First-principles data

With r²SCAN+rVV10, we obtain for one N2 molecule in vitreous HfSiO4 (bottleneck of one cell, d(center–nearest atom) = 1.55 Å in the unperturbed host, guest–host d_min = 2.42 Å for N···O) (remark: not checked against measurements; a learned potential made the glass; bonds of the glass change; what the saddle joins is unconfirmed; the top is approximate, as no saddle converged) a permeation barrier (highest point on the lowest-barrier path through the glass, relative to the free gas) of 1.83 eV, a migration energy E_m (deepest site to the peak of the lowest-barrier path across the glass) of 1.86 eV and a zero-point contribution to the permeation barrier of 0.05 eV. Calculations on the etch step Cl2(g) → 2 Cl (each on 3 Cu) (Cl2 breaking its Cl-Cl bond) on clean Cu(111) slab (A = 0.88 nm² per surface cell) with rev-vdW-DF2//r²SCAN+rVV10 (remark: not checked against measurements) yield an energy of reaction, separated reactants to product of -3.84 eV. With ωB97M-V/C-PCM//B3LYP-D4, we obtain for aqueous-phase scission of the vanadium–oxygen bond in VO(OH)2-OVO(OH)2 (a molecular model for V2O5) by H3PO4 (3 extra explicit H2O, [etchant] = 1 M, incoming ligand coordinates to the metal first) (remark: this method missed its lab check; the metal has fewer neighbors than in many solids, so may react far more easily than its film; the metal may hold too few waters; ωB97M-V's barriers on metals are below measured ones; forms with a further bridge, which can be much lower, were left out) a ΔG‡ at 25 °C (maximum rise in G from the reactants or any prior minimum) of 53.1 kJ mol⁻¹ and a log10 of the Eyring rate constant per bond (s⁻¹) at 25 °C and 1 M etchant of 3.5. With DFT (PBEsol), we obtain for the band of the Hf-O stretch of OH bonded to Hf (mixed with the torsion of OH bonded to Hf; one mode per cell) at the reacting site before the step O-H* + SiMe3(NMe2) → O-SiMe3* + HNMe2 on hydroxylated monoclinic HfO2(-111), with 2.3 terminal OH and 2.3 bridging OH per nm² (1.3 nm² cell) (remark: not checked against measurements) an IR band intensity per simulation cell (electric field along the surface normal) of 31 km/mol.